Simulation summary

Task: estimate the r²SCAN + T-matrix and Boltzmann transport result for O$_{C}$ in 4H-SiC (4H, hexagonal C site, charge state +1, 1 unpaired electron, defect concentration 1×10²⁰ cm⁻³, free-carrier scattering neglected) (remark: this method missed its lab check on dopants that give free carriers; leaves out scattering by the defect's spin or reorientation).
Answer: avg. phonon-defect scattering rate (ΔM only, f = 2 THz) 0.0014 ns⁻¹, avg. phonon-defect scattering rate (ΔM only, f = 3 THz) 0.0073 ns⁻¹, avg. phonon-defect scattering rate (ΔM only, f = 4 THz) 0.024 ns⁻¹, avg. phonon-defect scattering rate (ΔM only, f = 6 THz) 0.13 ns⁻¹, avg. phonon-defect scattering rate (ΔM only, f = 8 THz) 0.69 ns⁻¹ and avg. phonon-defect scattering rate (ΔM only, f = 12 THz) 0.82 ns⁻¹

Q: What does r²SCAN + T-matrix and Boltzmann transport give for Mn$_{Ga}$ in As1 Ga1 (defect conc. 1E20/cm3, q = -1, 5 unpaired e⁻, excl. free-carrier scattering) (remark: this method missed its lab check on dopants that give free carriers; leaves out scattering by the defect's spin or reorientation)?
A: The avg. phonon-defect scattering rate (ΔM only, f = 0.5 THz) is 0.00049 ns⁻¹, the avg. phonon-defect scattering rate (ΔM only, f = 1 THz) is 0.0095 ns⁻¹, the avg. phonon-defect scattering rate (ΔM only, f = 1.5 THz) is 0.071 ns⁻¹, the avg. phonon-defect scattering rate (ΔM only, f = 2 THz) is 0.53 ns⁻¹, the avg. phonon-defect scattering rate (ΔM only, f = 3 THz) is 2.4 ns⁻¹ and the avg. phonon-defect scattering rate (ΔM only, f = 4 THz) is 0.37 ns⁻¹.

Q: What does HSE06 (partly with r²SCAN force constants) + T-matrix and Boltzmann transport give for N on O's site in monoclinic HfO2 [P21/c] (threefold O site, charge -1, no free-carrier scattering, 1e20 defects/cm³) (remark: the same calculation in r2SCAN missed its lab check on dopants that give free carriers; the host's anharmonic force constants fit less well than usual)?
A: The avg. phonon-defect scattering rate (ΔM only, f = 1.5 THz) is 0.00014 ns⁻¹, the avg. phonon-defect scattering rate (ΔM only, f = 2 THz) is 0.00043 ns⁻¹, the avg. phonon-defect scattering rate (ΔM only, f = 3 THz) is 0.0022 ns⁻¹, the avg. phonon-defect scattering rate (ΔM only, f = 4 THz) is 0.015 ns⁻¹, the avg. phonon-defect scattering rate (ΔM only, f = 6 THz) is 0.27 ns⁻¹ and the avg. phonon-defect scattering rate (ΔM only, f = 8 THz) is 5.3 ns⁻¹.

Q: What does r²SCAN + T-matrix and Boltzmann transport give for Be$_{Ga}$ in monoclinic Ga$_2$O$_3$ (tetrahedrally coordinated Ga site, charge state -1, free-carrier scattering neglected, defect concentration 1 × 10²⁰ cm⁻³) (remark: this method missed its lab check on dopants that give free carriers; the change in the bonds probably reaches beyond the atoms calculated; the longest shear waves are probably too slow)?
A: The avg. phonon-defect scattering rate (ΔM only, f = 1 THz) is 0.057 ns⁻¹.

Q: What does PBEsol (partly with r²SCAN force constants) + T-matrix and Boltzmann transport give for Li$_{Al}$ in alpha-Al$_2$O$_3$ [R$\bar{3}$c, #167] (1×10²⁰ cm⁻³ of defects in the -2 charge state, neglecting phonon-carrier scattering) (remark: the same calculation in r2SCAN missed its lab check on dopants that give free carriers)?
A: The avg. phonon-defect scattering rate (ΔM only, f = 2 THz) is 0.042 ns⁻¹, the avg. phonon-defect scattering rate (ΔM only, f = 3 THz) is 0.21 ns⁻¹, the avg. phonon-defect scattering rate (ΔM only, f = 4 THz) is 0.67 ns⁻¹, the avg. phonon-defect scattering rate (ΔM only, f = 6 THz) is 3.9 ns⁻¹, the avg. phonon-defect scattering rate (ΔM only, f = 8 THz) is 17 ns⁻¹ and the avg. phonon-defect scattering rate (ΔM only, f = 12 THz) is 25 ns⁻¹.

Task: estimate the r²SCAN + T-matrix and Boltzmann transport result for Ba$_{Al}$ in Al1 N1 (1×10²⁰ cm⁻³ of defects in the -1 charge state, neglecting phonon-carrier scattering) (remark: this method missed its lab check on dopants that give free carriers).
Answer: avg. phonon-defect scattering rate (ΔM only, f = 2 THz) 2.9 ns⁻¹, avg. phonon-defect scattering rate (ΔM only, f = 3 THz) 30 ns⁻¹, avg. phonon-defect scattering rate (ΔM only, f = 4 THz) 310 ns⁻¹, avg. phonon-defect scattering rate (ΔM only, f = 6 THz) 120 ns⁻¹, avg. phonon-defect scattering rate (ΔM only, f = 8 THz) 58 ns⁻¹ and avg. phonon-defect scattering rate (ΔM only, f = 12 THz) 72 ns⁻¹

Q: What does HSE06 (partly with r²SCAN force constants) + T-matrix and Boltzmann transport give for B on Si's site in beta-Si3N4 [P63/m] (charge -1, no free-carrier scattering, 1e20 defects/cm³) (remark: the same calculation in r2SCAN missed its lab check on dopants that give free carriers; this method makes the pure crystal's conductivity far too high)?
A: The avg. phonon-defect scattering rate (ΔM only, f = 2 THz) is 0.046 ns⁻¹, the avg. phonon-defect scattering rate (ΔM only, f = 3 THz) is 0.30 ns⁻¹, the avg. phonon-defect scattering rate (ΔM only, f = 4 THz) is 0.72 ns⁻¹, the avg. phonon-defect scattering rate (ΔM only, f = 6 THz) is 3.9 ns⁻¹, the avg. phonon-defect scattering rate (ΔM only, f = 8 THz) is 13 ns⁻¹ and the avg. phonon-defect scattering rate (ΔM only, f = 12 THz) is 22 ns⁻¹.

Q: What does r²SCAN + T-matrix and Boltzmann transport give for Cl$_{C}$ in cubic diamond (C) (defect conc. 1E20/cm3, q = -1, 2 unpaired e⁻, excl. free-carrier scattering) (remark: this method missed its lab check on dopants that give free carriers; leaves out scattering by the defect's spin or reorientation)?
A: The avg. phonon-defect scattering rate (ΔM only, f = 4 THz) is 0.18 ns⁻¹, the avg. phonon-defect scattering rate (ΔM only, f = 6 THz) is 1.1 ns⁻¹, the avg. phonon-defect scattering rate (ΔM only, f = 8 THz) is 5.0 ns⁻¹, the avg. phonon-defect scattering rate (ΔM only, f = 12 THz) is 82 ns⁻¹, the avg. phonon-defect scattering rate (ΔM only, f = 16 THz) is 140 ns⁻¹ and the avg. phonon-defect scattering rate (ΔM only, f = 24 THz) is 68 ns⁻¹.

Q: What does r²SCAN + T-matrix and Boltzmann transport give for Sb on Al's site in zinc-blende AlAs [F-43m] (neutral, 1e20 defects/cm³) (remark: this method missed its lab check)?
A: The avg. phonon-defect scattering rate (ΔM only, f = 0.5 THz) is 0.027 ns⁻¹, the avg. phonon-defect scattering rate (ΔM only, f = 1 THz) is 0.58 ns⁻¹, the avg. phonon-defect scattering rate (ΔM only, f = 1.5 THz) is 5.5 ns⁻¹, the avg. phonon-defect scattering rate (ΔM only, f = 2 THz) is 55 ns⁻¹, the avg. phonon-defect scattering rate (ΔM only, f = 3 THz) is 45 ns⁻¹ and the avg. phonon-defect scattering rate (ΔM only, f = 4 THz) is 31 ns⁻¹.

Q: What does PBEsol (partly with r²SCAN force constants) + T-matrix and Boltzmann transport give for Ge$_{Ga}$ in Ga1 P1 (1×10²⁰ cm⁻³ of defects in the +1 charge state, neglecting phonon-carrier scattering) (remark: the same calculation in r2SCAN missed its lab check on dopants that give free carriers)?
A: The avg. phonon-defect scattering rate (ΔM only, f = 0.5 THz) is 1.9e-05 ns⁻¹, the avg. phonon-defect scattering rate (ΔM only, f = 1 THz) is 0.00036 ns⁻¹, the avg. phonon-defect scattering rate (ΔM only, f = 1.5 THz) is 0.0025 ns⁻¹, the avg. phonon-defect scattering rate (ΔM only, f = 2 THz) is 0.015 ns⁻¹ and the avg. phonon-defect scattering rate (ΔM only, f = 3 THz) is 0.21 ns⁻¹.

Q: What does HSE06 (partly with r²SCAN force constants) + T-matrix and Boltzmann transport give for Ga$_{Zn}$ in O1 Zn1 (1×10²⁰ cm⁻³ of defects in the +1 charge state, neglecting phonon-carrier scattering) (remark: the same calculation in r2SCAN missed its lab check on dopants that give free carriers; the longest shear waves are probably too slow)?
A: The avg. phonon-defect scattering rate (ΔM only, f = 0.5 THz) is 4.8e-05 ns⁻¹ and the avg. phonon-defect scattering rate (ΔM only, f = 1 THz) is 0.00074 ns⁻¹.

Task: estimate the PBEsol (partly with r²SCAN force constants) + T-matrix and Boltzmann transport result for Si$_{Ga}$ in Ga1 N1 (1×10²⁰ cm⁻³ of defects in the +1 charge state, neglecting phonon-carrier scattering) (remark: the same calculation in r2SCAN missed its lab check on dopants that give free carriers).
Answer: avg. phonon-defect scattering rate (ΔM only, f = 1 THz) 0.017 ns⁻¹, avg. phonon-defect scattering rate (ΔM only, f = 1.5 THz) 0.084 ns⁻¹, avg. phonon-defect scattering rate (ΔM only, f = 2 THz) 0.26 ns⁻¹, avg. phonon-defect scattering rate (ΔM only, f = 3 THz) 1.3 ns⁻¹, avg. phonon-defect scattering rate (ΔM only, f = 4 THz) 5.1 ns⁻¹ and avg. phonon-defect scattering rate (ΔM only, f = 6 THz) 37 ns⁻¹

Task: estimate the HSE06 (partly with r²SCAN force constants) + T-matrix and Boltzmann transport result for Se$_{P}$ in In1 P1 (1×10²⁰ cm⁻³ of defects in the +1 charge state, neglecting phonon-carrier scattering) (remark: the same calculation in r2SCAN missed its lab check on dopants that give free carriers).
Answer: avg. phonon-defect scattering rate (ΔM only, f = 0.5 THz) 0.0081 ns⁻¹, avg. phonon-defect scattering rate (ΔM only, f = 1 THz) 0.18 ns⁻¹, avg. phonon-defect scattering rate (ΔM only, f = 1.5 THz) 1.9 ns⁻¹, avg. phonon-defect scattering rate (ΔM only, f = 2 THz) 7.3 ns⁻¹ and avg. phonon-defect scattering rate (ΔM only, f = 3 THz) 3.1 ns⁻¹

Q: What does HSE06 (partly with r²SCAN force constants) + T-matrix and Boltzmann transport give for Sn$_{P}$ in cubic AlP (1×10²⁰ cm⁻³ of defects in the -1 charge state, neglecting phonon-carrier scattering) (remark: the same calculation in r2SCAN missed its lab check on dopants that give free carriers)?
A: The avg. phonon-defect scattering rate (ΔM only, f = 1 THz) is 0.43 ns⁻¹, the avg. phonon-defect scattering rate (ΔM only, f = 1.5 THz) is 3.1 ns⁻¹, the avg. phonon-defect scattering rate (ΔM only, f = 2 THz) is 18 ns⁻¹, the avg. phonon-defect scattering rate (ΔM only, f = 3 THz) is 210 ns⁻¹, the avg. phonon-defect scattering rate (ΔM only, f = 4 THz) is 72 ns⁻¹ and the avg. phonon-defect scattering rate (ΔM only, f = 6 THz) is 49 ns⁻¹.

Q: What does r²SCAN + T-matrix and Boltzmann transport give for Mg on In's site in bixbyite In2O3 [Ia-3] (C2-symmetric In site, charge -1, no free-carrier scattering, 1e20 defects/cm³) (remark: this method missed its lab check on dopants that give free carriers)?
A: The avg. phonon-defect scattering rate (ΔM only, f = 0.5 THz) is 0.0095 ns⁻¹, the avg. phonon-defect scattering rate (ΔM only, f = 1 THz) is 0.14 ns⁻¹, the avg. phonon-defect scattering rate (ΔM only, f = 1.5 THz) is 0.67 ns⁻¹, the avg. phonon-defect scattering rate (ΔM only, f = 2 THz) is 2.0 ns⁻¹, the avg. phonon-defect scattering rate (ΔM only, f = 3 THz) is 9.3 ns⁻¹ and the avg. phonon-defect scattering rate (ΔM only, f = 4 THz) is 32 ns⁻¹.

Q: What does HSE06 (partly with r²SCAN force constants) + T-matrix and Boltzmann transport give for Sb$_{Sn}$ in tetragonal rutile SnO$_2$ (1×10²⁰ cm⁻³ of defects in the +1 charge state, neglecting phonon-carrier scattering) (remark: the same calculation in r2SCAN missed its lab check on dopants that give free carriers)?
A: The avg. phonon-defect scattering rate (ΔM only, f = 1.5 THz) is 0.00057 ns⁻¹, the avg. phonon-defect scattering rate (ΔM only, f = 2 THz) is 0.0022 ns⁻¹, the avg. phonon-defect scattering rate (ΔM only, f = 3 THz) is 0.021 ns⁻¹, the avg. phonon-defect scattering rate (ΔM only, f = 4 THz) is 0.098 ns⁻¹, the avg. phonon-defect scattering rate (ΔM only, f = 6 THz) is 0.099 ns⁻¹ and the avg. phonon-defect scattering rate (ΔM only, f = 8 THz) is 0.055 ns⁻¹.

Task: estimate the PBEsol (partly with r²SCAN force constants) + T-matrix and Boltzmann transport result for Nb$_{Ge}$ in zinc-blende GeSi [F$\bar{4}$3m, #216] (ordered configuration, -1 charge state, 2 unpaired spins, carrier scattering excluded, defect density 1e20 cm⁻³) (remark: the same calculation in r2SCAN missed its lab check on dopants that give free carriers; leaves out scattering by the defect's spin or reorientation; from a small supercell, whose images affect the defect strongly; the real, disordered material conducts heat much less well).
Answer: avg. phonon-defect scattering rate (ΔM only, f = 0.5 THz) 0.00095 ns⁻¹, avg. phonon-defect scattering rate (ΔM only, f = 1 THz) 0.018 ns⁻¹, avg. phonon-defect scattering rate (ΔM only, f = 1.5 THz) 0.12 ns⁻¹, avg. phonon-defect scattering rate (ΔM only, f = 2 THz) 0.86 ns⁻¹, avg. phonon-defect scattering rate (ΔM only, f = 3 THz) 7.1 ns⁻¹ and avg. phonon-defect scattering rate (ΔM only, f = 4 THz) 5.3 ns⁻¹

Q: What does PBEsol (partly with r²SCAN force constants) + T-matrix and Boltzmann transport give for Cr$_{B}$ in c-BAs (neutral defect with 3 unpaired electrons, concentration 1 × 10²⁰ cm⁻³) (remark: the same calculation in r2SCAN missed its lab check; leaves out scattering by the defect's spin or reorientation; from a small supercell, whose images affect the defect strongly; rough, as an atom is too loosely held to be harmonic)?
A: The avg. phonon-defect scattering rate (ΔM only, f = 1.5 THz) is 0.083 ns⁻¹, the avg. phonon-defect scattering rate (ΔM only, f = 2 THz) is 0.30 ns⁻¹, the avg. phonon-defect scattering rate (ΔM only, f = 3 THz) is 2.4 ns⁻¹, the avg. phonon-defect scattering rate (ΔM only, f = 4 THz) is 16 ns⁻¹, the avg. phonon-defect scattering rate (ΔM only, f = 6 THz) is 11 ns⁻¹ and the avg. phonon-defect scattering rate (ΔM only, f = 8 THz) is 4.4 ns⁻¹.

Task: estimate the HSE06 (partly with r²SCAN force constants) + T-matrix and Boltzmann transport result for Sc on Ga's site in ZnInGaO4 [R3m] (ordered model, neutral, 1e20 defects/cm³) (remark: the same calculation in r2SCAN missed its lab check; the real, disordered material conducts heat much less well).
Answer: avg. phonon-defect scattering rate (ΔM only, f = 0.5 THz) 0.00066 ns⁻¹, avg. phonon-defect scattering rate (ΔM only, f = 1 THz) 0.010 ns⁻¹, avg. phonon-defect scattering rate (ΔM only, f = 1.5 THz) 0.052 ns⁻¹, avg. phonon-defect scattering rate (ΔM only, f = 2 THz) 0.15 ns⁻¹, avg. phonon-defect scattering rate (ΔM only, f = 3 THz) 0.24 ns⁻¹ and avg. phonon-defect scattering rate (ΔM only, f = 4 THz) 1.4 ns⁻¹

Q: What does PBEsol (partly with r²SCAN force constants) + T-matrix and Boltzmann transport give for Ag$_{Si}$ in Si (1×10²⁰ cm⁻³ of defects in the +1 charge state, neglecting phonon-carrier scattering) (remark: the same calculation in r2SCAN missed its lab check on dopants that give free carriers; rough, as its electronic state depends on the k-points; the force constants are rough; sensitive to a small gap between the defect's levels)?
A: The avg. phonon-defect scattering rate (ΔM only, f = 1 THz) is 0.31 ns⁻¹, the avg. phonon-defect scattering rate (ΔM only, f = 1.5 THz) is 2.3 ns⁻¹, the avg. phonon-defect scattering rate (ΔM only, f = 2 THz) is 14 ns⁻¹, the avg. phonon-defect scattering rate (ΔM only, f = 3 THz) is 170 ns⁻¹, the avg. phonon-defect scattering rate (ΔM only, f = 4 THz) is 54 ns⁻¹ and the avg. phonon-defect scattering rate (ΔM only, f = 6 THz) is 47 ns⁻¹.

Q: What does PBEsol (partly with r²SCAN force constants) + T-matrix and Boltzmann transport give for Cd$_{Mg}$ in Mg1 O1 (uncharged defects, concentration 1×10^20 cm^-3) (remark: the same calculation in r2SCAN missed its lab check)?
A: The avg. phonon-defect scattering rate (ΔM only, f = 2 THz) is 2.1 ns⁻¹, the avg. phonon-defect scattering rate (ΔM only, f = 3 THz) is 26 ns⁻¹, the avg. phonon-defect scattering rate (ΔM only, f = 4 THz) is 330 ns⁻¹, the avg. phonon-defect scattering rate (ΔM only, f = 6 THz) is 69 ns⁻¹, the avg. phonon-defect scattering rate (ΔM only, f = 8 THz) is 27 ns⁻¹ and the avg. phonon-defect scattering rate (ΔM only, f = 12 THz) is 20 ns⁻¹.

Q: What does PBEsol (partly with r²SCAN force constants) + T-matrix and Boltzmann transport give for Ti$_{B}$ in cubic BP (1×10²⁰ cm⁻³ defects in the +1 charge state, Ti displaced from the lattice site on relaxation, without phonon–carrier scattering) (remark: the same calculation in r2SCAN missed its lab check on dopants that give free carriers; from a small supercell, whose images affect the defect strongly)?
A: The avg. phonon-defect scattering rate (ΔM only, f = 1.5 THz) is 0.058 ns⁻¹, the avg. phonon-defect scattering rate (ΔM only, f = 2 THz) is 0.20 ns⁻¹, the avg. phonon-defect scattering rate (ΔM only, f = 3 THz) is 1.3 ns⁻¹, the avg. phonon-defect scattering rate (ΔM only, f = 4 THz) is 6.2 ns⁻¹, the avg. phonon-defect scattering rate (ΔM only, f = 6 THz) is 110 ns⁻¹ and the avg. phonon-defect scattering rate (ΔM only, f = 8 THz) is 66 ns⁻¹.

Task: estimate the PBEsol (partly with r²SCAN force constants) + T-matrix and Boltzmann transport result for Be$_{Ge}$ in Ge (1×10²⁰ cm⁻³ of defects in the -2 charge state, neglecting phonon-carrier scattering) (remark: the same calculation in r2SCAN missed its lab check on dopants that give free carriers; from a small supercell, whose images affect the defect strongly; the host's gap nearly or wholly closes in this functional).
Answer: avg. phonon-defect scattering rate (ΔM only, f = 0.5 THz) 0.010 ns⁻¹, avg. phonon-defect scattering rate (ΔM only, f = 1 THz) 0.17 ns⁻¹, avg. phonon-defect scattering rate (ΔM only, f = 1.5 THz) 1.1 ns⁻¹, avg. phonon-defect scattering rate (ΔM only, f = 2 THz) 6.3 ns⁻¹, avg. phonon-defect scattering rate (ΔM only, f = 3 THz) 33 ns⁻¹ and avg. phonon-defect scattering rate (ΔM only, f = 4 THz) 9.1 ns⁻¹